We ran HSE06 hybrid DFT on BaI<sub>2</sub>·2H<sub>2</sub>O (C2/c) and found that its theoretical band gap is 4.8 eV.